r²SCAN+rVV10 predicts that the reaction Ta(NtBu)(NMe2)3 → C10H26N4Ta* + H* (by C-H scission; Ta(NtBu)(NMe2)3 = (tert-butylimido)tris(dimethylamido)tantalum) at a full inhibitor layer of butanethiol (bound by BuSH → C4H9S* + ½ H2; 6.1 per nm²), less one molecule per cell, on bare Cu(111) slab (1.48 nm² cell) (remark: a surface atom is drawn up, over an unknown barrier; an unconfirmed saddle; its electronic state is in doubt) has a C–H distance between the reacting atoms in the transition state of 2.52 Å, a H–Cu distance between the reacting atoms in the transition state of 3.72 Å and a C–Cu distance between the reacting atoms in the transition state of 4.05 Å.

r²SCAN+rVV10 gives the reaction Al(iBu)3 → C12H26Al* + H* (by C-H scission; Al(iBu)3 = triisobutylaluminium) at a full inhibitor layer of aniline (bound by aniline → C6H6N* + ½ H2; 1.9 per nm²) on bare Ru(0001) slab (1.57 nm² cell) a C–H distance between the reacting atoms in the transition state of 1.56 Å, a H–Ru distance between the reacting atoms in the transition state of 1.64 Å and a C–Ru distance between the reacting atoms in the transition state of 2.28 Å.

r²SCAN+rVV10 predicts that the reaction Hf(MeCp)2Me(OMe) → C14H19HfO* + H* (by C-H scission; Hf(MeCp)2Me(OMe) = methoxo(methyl)bis(methylcyclopentadienyl)hafnium) at a full inhibitor layer of butanethiol (bound by BuSH → C4H9S* + ½ H2; 6.1 per nm²), less one molecule per cell, on bare W(110) slab (1.48 nm² cell) (remark: an unconfirmed saddle; the reference layer relaxed to a lower form) has a C–H distance between the reacting atoms in the transition state of 1.61 Å, a H–W distance between the reacting atoms in the transition state of 1.83 Å and a C–W distance between the reacting atoms in the transition state of 2.48 Å.